Computed values

According to r²SCAN, a (110)-oriented orthorhombic ErRh3Si2 surface in Imma, #74 (top layer a half layer of Rh, then Si) has a surface energy of 2.19 J/m2.

According to r²SCAN, a (0001)-oriented hexagonal ZrOs2 surface in P63/mmc, #194 (top layer a half layer of Os, then Zr) has a surface energy of 2.96 J/m2.

According to r²SCAN, a (101)-oriented orthorhombic calcium magnesium silicide surface in Pnma, #62 (top layer CaSi, then Ca) has a surface energy of 0.91 J/m2.

According to r2SCAN+rVV10, the (001) surface of K2ReOCl5 in Pnma (ending in Cl over O, Cl and Cl) has a surface energy of 0.23 J/m2.

According to r²SCAN, a (101)-oriented xenotime holmium phosphate surface (top layer Ho, then 2 O) has a surface energy of 1.36 J/m2.

According to r2SCAN+rVV10, a (001)-oriented stannite Ag2CdGeSe4 surface in I-42m, #121 (top layer a half layer of Ag, then 2 Se) has a surface energy of 0.34 J/m2.

According to r²SCAN, the (0001) surface of Zr5Pb3Sb in P63/mcm (ending in half a plane of Zr2Sb over Zr3Pb3) has a surface energy of 1.32 J/m2.

According to r²SCAN, a (101)-oriented tetragonal SrAu4Cd2 surface in I4/mmm, #139 (top layer a half layer of Sr, then Cd) has a surface energy of 0.86 J/m2.

At the r2SCAN+rVV10 level, the (001) surface plane of příbramite (copper antimony diselenide) in Pnma, #62 (top layer Sb, then Se) shows a surface energy of 0.38 J/m2.

According to r2SCAN+rVV10, a (001)-oriented orthorhombic CuInTeS surface in I212121, #24 (top layer a half layer of Te, then In) has a surface energy of 0.57 J/m2.

According to r²SCAN, a (110)-oriented cubic GdIn3 surface in Pm-3m, #221 (top layer a half layer of In, then GdIn) has a surface energy of 0.92 J/m2.

At the r²SCAN level, the (100) surface of Ho2ZnS4 in Pnma (ending in Ho over 2 S) shows a surface energy of 0.83 J/m2.

According to r2SCAN+rVV10, a (100)-oriented monoclinic Bi2OS2 surface in C2/m, #12 (top layer S, then Bi) has a surface energy of 0.25 J/m2.

According to r²SCAN, a (10-11)-oriented rhombohedral Y2NS surface in R-3m, #166 (top layer a half layer of N, then Y) has a surface energy of 1.35 J/m2.

At the r²SCAN level, a (10-14)-oriented rhombohedral Li2AgGe surface in R-3m, #166 (top layer 2 Li, then AgGe) shows a surface energy of 0.71 J/m2.

At the r²SCAN level, a (10-10)-oriented hexagonal Sc3IrGa5 surface in P-62m, #189 (top layer Sc, then Ga) shows a surface energy of 1.62 J/m2.

According to r²SCAN, a (10-12)-oriented trigonal BiTiSbO6 surface in P-31c, #163 (top layer 2 O, then 2 O and TiSb) has a surface energy of 0.79 J/m2.

According to r2SCAN+rVV10, a (111)-oriented rock salt lanthanum monotelluride surface (top layer a half layer of La, then Te) has a surface energy of 1.17 J/m2.

At the r²SCAN level, a (111)-oriented tetragonal Fe2NiPd surface in P4/mmm, #123 (top layer Fe2NiPd, then Fe2NiPd) shows a surface energy of 2.03 J/m2.

According to r²SCAN, the (101) surface of YPd5As in P4/mmm (ending in half a plane of Pd over Pd and Pd) has a surface energy of 1.43 J/m2.

At the r²SCAN level, a (10-10)-oriented C14 MoBe2 surface (top layer a half layer of Be, then 2 Be and Mo2Be) shows a surface energy of 3.27 J/m2.

According to r2SCAN+rVV10, a (001)-oriented tetragonal CuIn2PSe2 surface in I-4m2, #119 (top layer a half layer of Cu, then Se) has a surface energy of 0.38 J/m2.

At the r²SCAN level, a (1110)-oriented tetragonal Zn5SeS4 surface in I-4m2, #119 (top layer Zn5SeS4, then Zn5SeS4) shows a surface energy of 0.51 J/m2.

At the r²SCAN level, a (10-11)-oriented trigonal ScAlTeO6 surface in P-31c, #163 (top layer a half layer of ScO2, then Al) shows a surface energy of 1.62 J/m2.

At the r²SCAN level, a (010)-oriented orthorhombic SrCaTi2O6 surface in Pmc21, #26 (top layer 2 O, then O) shows a surface energy of 1.12 J/m2.

According to r²SCAN, a (101)-oriented tetragonal barium calcium tungstate surface in I4/m, #87 (top layer a half layer of Ca, then BaO) has a surface energy of 1.17 J/m2.

According to r²SCAN, a (10-1)-oriented monoclinic SrAg2SiSe2S2 surface in C2, #5 (top layer Se, then S) has a surface energy of 0.28 J/m2.

At the r2SCAN+U level, a (010)-oriented monoclinic NiS3O9 surface in Cc, #9 (top layer a half layer of Ni, then O) shows a surface energy of 0.33 J/m2.

According to r2SCAN+rVV10, the (100) surface of BiS2 in P21 (ending in Bi over S) has a surface energy of 0.56 J/m2.

According to r2SCAN+rVV10, a (010)-oriented orthorhombic MgCd2Se3 surface in Imm2, #44 (top layer CdSe, then MgSe) has a surface energy of 0.49 J/m2.

According to r²SCAN, a (001)-oriented ThCr2Si2-type BaRh2As2 surface (top layer a half layer of Ba, then As) has a surface energy of 0.62 J/m2.

According to r²SCAN, a (110)-oriented cubic LaPd3S4 surface in Pm-3n, #223 (top layer a half layer of PdS2, then Pd) has a surface energy of 0.95 J/m2.